Calculated properties

HISS gives interstitial H near the orthorhombic Hf₀.₅Zr₀.₅O₂(100)/amorphous SiO₂ interface (4.0 Å into the orthorhombic Hf0.5Zr0.5O2 from interface 2, bonded to 1 O at charge +1, bonded to 2 Hf + 1 Zr at charge -1) (remark: one site in one model; the H stays a proton, with its electrons on the stack's own atoms; the same calculation in HSE06 missed its lab check) an effective correlation energy U (negative for negative-U behavior), charge state 0 of -2.09 eV. TASK gives near-interface Si dangling bond (back bonds: 2 N, 1 O) in Si₂N₂O on Si(001) (3.5 Å from interface 1 on the amorphous Si₂N₂O side) (remark: one site in one model; the same calculation in HSE06 missed its lab check) an effective correlation energy U (negative for negative-U behavior), charge state 0 of 2.19 eV. DD-PBE0 gives O_i defect in amorphous In-Ga-Zn oxide, cation ratio In:Ga:Zn = 3:2:1 (at a site where it rests at charge 0 as a peroxide ion, with O bonded to Ga at 1.93 Å, In at 2.28 Å, and O bonded to In at 2.25 Å) (remark: a learned potential made the glass; not checked against measurements, and a related check on crystals missed; a single hole may be bound too weakly; one site in one model; includes a lasting rearrangement of the glass; a lower form of another sort isn't counted) an effective correlation energy U of -1.92 eV. r2SCAN meta-GGA gives self-trapped holes (a peroxide at charge +2) in amorphous InGaZnO4 (cooled at 3 K/ps) (on atoms within a few Å of an O site at the top of the valence band, originally bonded to Zn at 1.86 Å, In at 2.03 Å, In at 2.10 Å) (remark: a learned potential made the glass; not checked against measurements, and a related check on crystals missed; a single hole may be bound too weakly; one site in one model; the holes would rather be in the valence band) an effective correlation energy U of -0.54 eV. HISS gives a near-interface Si dangling bond backed by three O, SiO₂ on Si₀.₇₅Ge₀.₂₅(001) strained to Si (3.6 Å from interface 2 on the amorphous SiO₂ side) (remark: one site in one model; the same calculation in HSE06 missed its lab check) an effective correlation energy U (negative for negative-U behavior), charge state 0 of 1.99 eV. r2SCAN meta-GGA gives N on O's site in amorphous In-Ga oxide (In:Ga = 3:1) (at an O site originally bonded to Ga at 1.95 Å, In at 2.14 Å, In at 2.26 Å, In at 2.45 Å) (remark: a learned potential made the glass; not checked against measurements, and a related check on crystals missed; a single hole may be bound too weakly; one site in one model) an effective correlation energy U of -0.02 eV. r2SCAN meta-GGA predicts that one N atom replacing one O atom in amorphous In-Ga-Zn oxide (In:Ga:Zn atomic ratio 1:1:4) (averaged over sites) (remark: a learned potential made the glass; not checked against measurements, and a related check on crystals missed; a single hole may be bound too weakly) has an effective correlation energy U of 0.53 eV. HSE06 hybrid DFT gives interstitial H near the interface of a-SiO₂ on a-InGaZnO₄ (interface model 2) (amorphous SiO₂ layer, 0.4 Å away from interface 2, bonded to 1 oxygen when the charge is +1 and to 1 zinc when it is -1) (remark: one site in one model; the H stays a proton, with its electrons on the stack's own atoms; its depth differs with its charge; this method missed its lab check) an effective correlation energy U (negative for negative-U behavior), charge state 0 of -2.56 eV. DD-PBE0 predicts that O_i defect in amorphous In-Ga-Zn oxide, cation ratio In:Ga:Zn = 3:1:1 (at a site where it rests at charge 0 as a peroxide ion, with O bonded to In at 2.16 Å, In at 2.19 Å, and O bonded to In at 2.16 Å, In at 2.19 Å, Zn at 2.48 Å) (remark: a learned potential made the glass; not checked against measurements, and a related check on crystals missed; a single hole may be bound too weakly; one site in one model) has an effective correlation energy U of -0.15 eV. r2SCAN meta-GGA gives interstitial O in amorphous Ga2O3 (at a site where it rests at charge 0 as a peroxide ion, with O bonded to Ga at 1.93 Å, Ga at 2.05 Å, and O bonded to Ga at 1.85 Å, Ga at 2.02 Å) (remark: a learned potential made the glass; not checked against measurements, and a related check on crystals missed; a single hole may be bound too weakly; one site in one model) an effective correlation energy U of -0.47 eV. HSE06 (relaxed in HSE06) predicts that a hole-induced peroxide defect (self-trapped holes, net charge +2) in amorphous In-Ga-Zn oxide of atomic ratio In:Ga:Zn = 1:3:2 (on atoms up to a few Å from a valence-band-edge O atom initially bound to Ga at 1.91 Å, Zn at 1.94 Å and In at 2.02 Å) (remark: a learned potential made the glass; not checked against measurements, and a related check on crystals missed; one site in one model) has an effective correlation energy U of -0.17 eV. HSE06 hybrid DFT predicts that an O vacancy near the interface in Hf₀.₅Zr₀.₅O₂/SiO₂/Si(001) (0.9 Å into the amorphous Hf0.5Zr0.5O2 from interface 3, the second interface of SiO2 with Hf0.5Zr0.5O2, at a site bonded to 1 Si + 2 Zr) (remark: one site in one model; this method missed its lab check) has an effective correlation energy U (negative for negative-U behavior), charge state 0 of 1.63 eV. HSE06 hybrid DFT predicts that an O vacancy near the interface of m-HfO₂(001) on a-SiO₂ (layer: amorphous SiO₂, distance from interface 1: 0.6 Å, bonded atoms: 1 Hf + 1 Si) (remark: one site in one model; this method missed its lab check) has an effective correlation energy U (negative for negative-U behavior), charge state +1 of -1.48 eV, an effective correlation energy U (negative for negative-U behavior), charge state 0 of 2.15 eV and an effective correlation energy U (negative for negative-U behavior), charge state -1 of 0.40 eV. HSE06 hybrid DFT gives interstitial O near the interfaces of the HfO₂/SiO₂/Si(001) structure (0.6 Å into the Si from interface 1, the upper (001) face of Si against SiO₂, bonded to 2 Si at charge 0, bonded to 2 Si at charge -2) (remark: one site in one model; not converged with the cell's size; this method missed its lab check) an effective correlation energy U (negative for negative-U behavior), charge state -1 of -3.61 eV. r2SCAN meta-GGA gives a Ga vacancy near the interface of pseudomorphic Al0.5Ga0.5N on GaN(0001) (6.0 Å into the Al0.5Ga0.5N from interface 2, the N face, (000-1), of GaN against Al0.5Ga0.5N, at a site bonded to 4 N) (remark: one site in one model; a nearby site is lower; a lower state of another sort isn't counted; the same calculation in HSE06 missed its lab check) an effective correlation energy U (negative for negative-U behavior), charge state -2 of 0.34 eV. HISS predicts that an O vacancy near the interface of HfO2/SiO2 on Si0.5Ge0.5(001) strained to Si (0.1 Å into the amorphous SiO2 from interface 1, the upper (001) face of Si0.5Ge0.5 against SiO2, at a site bonded to 2 Si) (remark: one site in one model; not converged with the cell's size; the same calculation in HSE06 missed its lab check) has an effective correlation energy U (negative for negative-U behavior), charge state -1 of -1.76 eV. DD-PBE0 gives one N atom replacing one O atom in amorphous In-Ga-Zn oxide (In:Ga:Zn atomic ratio 5:1:3) (O site, originally CN = 3 with r(O–Zn) = 1.91, 1.99 Å and r(O–In) = 2.25 Å) (remark: a learned potential made the glass; not checked against measurements, and a related check on crystals missed; a single hole may be bound too weakly; one site in one model) an effective correlation energy U of -0.50 eV. DD-PBE0 predicts that O interstitial in amorphous In-Zn-O (In:Zn = 1:1) (at a site where it rests at charge 0 as a peroxide ion, with O bonded to Zn at 1.98 Å, Zn at 2.10 Å, In at 2.62 Å, and O bonded to Zn at 2.03 Å, In at 2.11 Å) (remark: a learned potential made the glass; not checked against measurements, and a related check on crystals missed; a single hole may be bound too weakly; one site in one model) has an effective correlation energy U of -1.15 eV. r2SCAN meta-GGA gives O interstitial near the amorphous Al₂O₃/amorphous InGaZn₄O₇ interface (within amorphous InGaZn₄O₇ at 0.6 Å from interface 2, bonding changes from 1 In + 1 O + 1 Zn at charge 0 to 1 Al + 2 In + 1 Zn at charge -2) (remark: one site in one model; not converged with the cell's size; the same calculation in HSE06 missed its lab check) an effective correlation energy U (negative for negative-U behavior), charge state -1 of -0.11 eV. HSE06 hybrid DFT gives a near-interface Si vacancy in a pseudomorphic Si₀.₅Ge₀.₅/Si(001) heterostructure (2.0 Å into the Si from interface 1, Si coordination 4) (remark: one site in one model; a nearby site is lower; a lower state of another sort isn't counted; this method missed its lab check) an effective correlation energy U (negative for negative-U behavior), charge state +1 of 0.12 eV, an effective correlation energy U (negative for negative-U behavior), charge state 0 of 0.52 eV and an effective correlation energy U (negative for negative-U behavior), charge state -1 of -0.03 eV. r2SCAN meta-GGA predicts that interstitial O near the interface of amorphous HfO2 on amorphous InGaZn4O7 (3.3 Å into the amorphous InGaZn4O7 from interface 1, bonded to 1 O + 2 Zn at charge 0, bonded to 1 Hf + 3 Zn at charge -2) (remark: one site in one model; includes a wider rearrangement of the stack; the defect moves or rebonds away from this site; not converged with the cell's size; its depth differs with its charge; the same calculation in HSE06 missed its lab check) has an effective correlation energy U (negative for negative-U behavior), charge state -1 of -0.05 eV. HISS gives a Si dangling bond (backed by three Si, a centre of the Pb family) near the interface of SiO2 on Si(111) (model 2) (1.1 Å into the Si from interface 2) (remark: one site in one model; the same calculation in HSE06 failed its lab check) an effective correlation energy U (negative for negative-U behavior), charge state 0 of 1.10 eV. r2SCAN meta-GGA gives an interstitial H atom near the interface of a Si₃N₄ layer on Si(001) (amorphous Si₃N₄ layer, 4.3 Å away from interface 2, bonded to 1 nitrogen when the charge is +1 and to 1 silicon when it is -1) (remark: one site in one model; the same calculation in HSE06 missed its lab check) an effective correlation energy U (negative for negative-U behavior), charge state 0 of -3.22 eV. HSE06 hybrid DFT predicts that N on O's site in amorphous In-Zn oxide (In:Zn = 5:1) (at an O site originally bonded to Zn at 1.93 Å, In at 2.10 Å, In at 2.14 Å) (remark: a learned potential made the glass; not checked against measurements, and a related check on crystals missed; a single hole may be bound too weakly; one site in one model) has an effective correlation energy U of -0.23 eV. HSE06 (relaxed in HSE06) predicts that one N atom replacing one O atom in amorphous In-Ga-Zn oxide (In:Ga:Zn atomic ratio 3:1:2) (O site, original bond lengths 1.95 Å (Ga) and 2.08, 2.19, 2.27 Å (In)) (remark: a learned potential made the glass; not checked against measurements, and a related check on crystals missed; one site in one model) has an effective correlation energy U of -0.91 eV. HSE06 hybrid DFT gives the H interstitial near the interface between HfO₂/SiO₂ and Si₀.₇₅Ge₀.₂₅(001) strained to Si (Si₀.₇₅Ge₀.₂₅ side of interface 4 with SiO₂ (lower Si₀.₇₅Ge₀.₂₅(001) face), distance 6.6 Å, bonded neighbors 2 Si for charge +1 and 1 Si for charge -1) (remark: one site in one model; this method missed its lab check) an effective correlation energy U (negative for negative-U behavior), charge state 0 of -0.27 eV. r2SCAN meta-GGA predicts that nitrogen vacancy near the Si₄O₅N₂/Si(001) interface (0.6 Å into the Si from interface 1, Si coordination 3) (remark: one site in one model; the carrier is trapped on other atoms nearby; the same calculation in HSE06 missed its lab check) has an effective correlation energy U (negative for negative-U behavior), charge state 0 of 0.37 eV. r2SCAN meta-GGA gives interstitial H near the interface of amorphous HfO2 on amorphous In3GaZn2O8 (6.3 Å into the amorphous In3GaZn2O8 from interface 1, bonded to 1 O at charge +1, bonded to 2 In at charge -1) (remark: one site in one model; its depth differs with its charge; the same calculation in HSE06 missed its lab check) an effective correlation energy U (negative for negative-U behavior), charge state 0 of -3.23 eV. r2SCAN meta-GGA predicts that interstitial C near the interface of SiO2 on the polar faces of 4H-SiC (0.9 Å into the amorphous SiO2 from interface 1, the Si face, (0001), of 4H-SiC against SiO2, bonded to 1 C + 1 O + 1 Si at charge +2, bonded to 1 C + 2 Si at charge -2) (remark: one site in one model; the defect moves or rebonds away from this site; the same calculation in HSE06 missed its lab check) has an effective correlation energy U (negative for negative-U behavior), charge state +1 of 0.82 eV, an effective correlation energy U (negative for negative-U behavior), charge state 0 of 0.71 eV and an effective correlation energy U (negative for negative-U behavior), charge state -1 of 0.82 eV. HSE06 (relaxed in HSE06) predicts that O_i defect in amorphous In-Ga-Zn oxide, cation ratio In:Ga:Zn = 1:1:2 (where, in charge state 0, a peroxide bond joins an O lying 1.96 Å from Zn and 2.16 Å from In to an O lying 2.00 and 2.25 Å from two Zn atoms) (remark: a learned potential made the glass; not checked against measurements, and a related check on crystals missed; one site in one model) has an effective correlation energy U of -0.93 eV. r2SCAN meta-GGA gives O interstitial in amorphous In-Zn-O (In:Zn = 1:5) (at a site where it rests at charge 0 as a peroxide ion, with O bonded to In at 2.19 Å, Zn at 2.32 Å, and O bonded to Zn at 1.99 Å, Zn at 2.02 Å, In at 2.34 Å) (remark: a learned potential made the glass; not checked against measurements, and a related check on crystals missed; a single hole may be bound too weakly; one site in one model; includes a lasting rearrangement of the glass; the holes would rather be in the valence band) an effective correlation energy U of 0.33 eV. HSE06 (relaxed in HSE06) gives the N_O defect in a-In-Ga-O (In/Ga = 1/2) (O site, original bond lengths Ga–O 1.85 Å, In–O 2.12 Å, In–O 2.19 Å, Ga–O 2.21 Å) (remark: a learned potential made the glass; not checked against measurements, and a related check on crystals missed; one site in one model; a lower form of another sort isn't counted) an effective correlation energy U of -2.89 eV.